Simulation summary

Formula & Symmetry & Case & Method & Remark & Result \\
\hline
AlSrF5 & P2_1/c & Si_Al, site 4e at 0.3 0.21 0.66 & DFT-HSE06 & - & transition level above valence band (+1/-1) 7.80 eV; transition level below conduction band (+1/-1) 2.02 eV \\
Ni2MgO4(101) surface & I4_1/a & top layer 2 O, then Mg & DFT-r2SCAN & - & work function 6.4 eV \\
Te2SO7 & Pmn2_1 & C_O, site 4b at 0.24 0.91 0.87 & DFT-HSE06 & further charges may be stable & transition level above valence band (+4/+2) 1.67 eV; transition level below conduction band (+4/+2) 3.29 eV; transition level above valence band (+2/0) 1.90 eV; transition level below conduction band (+2/0) 3.06 eV; transition level above valence band (0/-2) 3.01 eV; transition level below conduction band (0/-2) 1.94 eV \\
SnPO3F & P2_1/c & S_F & r2SCAN+rVV10 with HSE06 band edges & - & unpaired electrons (charge +1) 0.00; unpaired electrons (charge 0) 1; unpaired electrons (charge -1) 0.00 \\
PtS & P4_2/m & Cu_i, in the growth that favours it most & r2SCAN with HSE06 band edges & - & formation energy with Fermi level at valence band top (charge +1) 0.56 eV; formation energy with Fermi level at valence band top (charge 0) 1.77 eV \\
Bi & C2/m & dilute Y impurity & r2SCAN+rVV10 & it replaces Bi & heat of solution from its element -1.28 eV; change of volume 1.5 Å³ per solute atom \\
MoLuO4 & C2/c & - & r2SCAN+U & - & magnetic moment 0.0 μB/atom \\
In3AgP2Te2 & P-4m2 & P_Te, in the growth that favours it most & r2SCAN+rVV10 with HSE06 band edges & - & formation energy with Fermi level in mid gap 0.37 eV \\